Calculated properties

At the GGA-PBE level, monoclinic Pt$_4$Zn$_3$Ga$_3$ in P2/m, No. 10 shows an enthalpy of formation of -0.52 eV atom⁻¹.

At the PET-MAD-S 1.6 (machine-learned potential) level, TiNb4C2N3 in R3m shows an enthalpy of formation of -1.11 eV atom⁻¹.

At the PBE+U level, tavorite FeSO$_4$F in C2/c, No. 15 shows an enthalpy of formation of -1.99 eV atom⁻¹.

At the PBE+D3(BJ) level, hexagonal NbSeTe in P$\bar{6}$m2, No. 187 shows an enthalpy of formation of -0.63 eV atom⁻¹.

At the LDA level, rhombohedral barium bismuthate (remark: doubtful: it includes the strain energy of another functional's geometry) shows an enthalpy of formation of -2.20 eV atom⁻¹.

According to revPBE, B1 vanadium carbide has an enthalpy of formation of -0.51 eV atom⁻¹. Measurements on VC (Fm-3m) find a formation enthalpy of -24.35 kcal/mol (298 K, sample of questionable purity and stoichiometry, combustion calorimetry).

At the GGA-PBE level, cubic PdAu in Pm$\bar{3}$m, No. 221 shows an enthalpy of formation of -0.06 eV atom⁻¹.

According to MACE-MPA-0 (machine-learned potential), cubic In$_4$Si$_3$O$_{12}$ in I$\bar{4}$3d, No. 220 has an enthalpy of formation of -2.13 eV atom⁻¹.

At the GGA-PBEsol level, Ta2MoSi6 in Immm (remark: doubtful: it includes the strain energy of another functional's geometry) shows an enthalpy of formation of -0.53 eV atom⁻¹.

According to PET-OMat-S (machine-learned potential), trigonal TiTaAlC in P$\bar{3}$m1, No. 164 has an enthalpy of formation of -0.65 eV atom⁻¹.

According to r²SCAN, monoclinic NaLiY$_2$S$_4$ in Cm, No. 8 has an enthalpy of formation of -2.13 eV atom⁻¹.

At the PBE+D3(BJ) level, InGaTe2 in R3m shows an enthalpy of formation of -0.27 eV atom⁻¹.